Computed values

| compound | space group | theory | remark | highest optical phonon frequency at Γ [cm^-1] |
|---|---|---|---|---|
| Lu4N2O3 | C2/m, monoclinic | PET-OMat-S+D3(BJ) (machine-learned potential) | without LO-TO splitting | 725 |